Simulation summary

hexagonal ScAg2Ga (P63/mmc, hexagonal)
functional: r2SCAN meta-GGA
Drude plasma frequency: 4.34 eV
r.m.s. Fermi speed: 4.81 ×10⁵ m/s
ρ0 × λ: 13.8 ×10⁻¹⁶ Ω m²
min. plasma freq.: 3.29 eV
maximum Drude plasma frequency: 4.77 eV
resistivity × MFP along the best axis: 12.2 ×10⁻¹⁶ Ω m²